{"formula": "HfPt2Se5Te", "sg": "P3m1", "case": "+1.5% biaxial strain in the (0001) plane, other dimensions held", "xc": "r2SCAN+rVV10", "mean nearest-neighbor separation [Å]": 2.601, "minimum first-shell distance around Hf [Å]": 2.661, "longest Hf bond length in the first coordination shell [Å]": 2.878}
{"formula": "Sr2Te3", "sg": "P-1", "case": "on the lattice of Sr2Se3", "xc": "HSE06", "mean nearest-neighbor separation [Å]": 2.948, "average first-shell bond length around the Te site [Å]": 2.890}
{"formula": "orthorhombic NiGe", "sg": "Pnma", "case": "+3.6% shear strain between [100] and [001]", "xc": "r2SCAN", "mean nearest-neighbor separation [Å]": 2.325, "minimum first-shell distance around Ni [Å]": 2.298, "longest Ni bond length in the first coordination shell [Å]": 2.843}
{"formula": "CrHf2NbN4", "sg": "I-4m2", "case": "on the lattice of CrTi2NbN4", "xc": "r2SCAN", "mean nearest-neighbor separation [Å]": 2.099, "average of the 6 shortest interatomic distances from the Hf site [Å]": 2.149}